Compound	System	Method	Remark	Shortest nonbonded distance from adsorbate B to surface Ge [Å]	Largest change in B-F bond length on adsorption [Å]
BF3 on an unpassivated Si0.5Ge0.5(100) film surface, buckled dimers, primitive (2×2) reconstruction	non-dissociative adsorption, θ = 0.82 nm⁻²	r2SCAN+rVV10	one random arrangement of the alloy; at best metastable, as a reacted form is lower in r2SCAN+rVV10	3.17	0.010